When K on an interstitial site at the Shockley partial with a 90° angle between Burgers vector and dislocation line in Si [Fd-3m, No. 227] (Burgers vector 1/6⟨112⟩, line along ⟨110⟩, glide plane (111), core structure: glide set, with the single-period reconstruction, one defect per 15.4 Å of line) is calculated with r2SCAN meta-GGA, the distance from K to its nearest atom (in the bulk, charge +1) is 2.59 Å and the Löwdin charge of K (in the bulk, charge +1) is 0.85 e.